Computed values

Fe5Sn (P-3m1) by PBEsol => enthalpy of formation 0.04 eV atom⁻¹
Te2W (#62) by PET-MAD-S 1.6 (machine-learned potential) (remark: doubtful: it includes the strain energy of another functional's geometry) => enthalpy of formation -0.12 eV atom⁻¹; vs measured: Te2W (Pmn21): formation enthalpy -38 kJ/mol (single crystal, 298.15 K, fluorine combustion calorimetry)